Computed values

[DFT (PBEsol)] substitutional Ru on the Al site at the Σ5(310)[001] symmetric tilt grain boundary of CsCl-type RuAl, with 1.18 solute atoms per square nanometre (remark: not checked against measurements): segregation energy from the same sort of site in bulk RuAl (negative if bound) (most stable site) = -0.72 eV